Within LDA, a 2D form of AlCl3 (C2/m) (2-layer slab) is found to have a cleavage energy of 0.21 J/m². Within rev-vdW-DF2, a neutral S-on-Ti antisite in TiMoS4 (P-6m2) (24-atom cell, from the pure elements) is found to have a formation energy of 4.70 eV.